- β-trisilicon tetranitride (P6$_3$/m), Si-site Nb (Nb$_\text{Si}$), total magnetization (μB): 1 for q = 0, 2 for q = -1: HISS (remark: such values missed their lab check) vertical emission energy if radiative (electron capture at charge 0) 1.41 eV, vertical photoionization energy (electron release from charge -1) 3.16 eV, vertical emission energy if radiative (hole capture at charge -1) 3.47 eV, vertical photoionization energy (hole release from charge 0) 5.22 eV
- zinc monoxide, F-N pair (F$_\text{O}$–N$_\text{O}$), charge +1, spin 1/2, about Cs symmetry, nucleus: O with 4 Zn at 1.93 to 1.98 Å, 3.21 Å from the atom with the most spin, mean of 2 alike: PBEsol on HSE06 geometries isotropic ¹⁷O hyperfine coupling a -0.94 MHz, axial ¹⁷O hyperfine coupling b (A∥ = a + 2b) -2.65 MHz, quadrupole coupling eQVzz/h of ¹⁷O -0.56 MHz, net spin on the atom (in its Voronoi cell) 0.015 electrons
- InGaZnO4 (P2/m), N on O's site next to Si on Ga's site, Ga and Zn ordered in rows, charge +1, C1 symmetry, atom: the defect's Si, with 3 O and 1 N as neighbours: r²SCAN single-atom (Einstein) wavenumber (stiffest axis, with all other atoms held) 645 cm-1, single-atom (Einstein) wavenumber (middle axis, with all other atoms held) 610 cm-1, single-atom (Einstein) wavenumber (softest axis, with all other atoms held) 473 cm-1
- S at the asymmetric 52.2° grain boundary (3 -4 0)/(2 -11 10) (Σ75) in fcc Ir, lowest arrangement found, 3.61 solute atoms per nm²: r²SCAN (remark: the solute changed the boundary's structure) shortest S-Ir distance 2.21 Å, mean Bader charge of the S solute atoms -0.28 e, mean Voronoi volume of the S solute atoms 16.3 Å³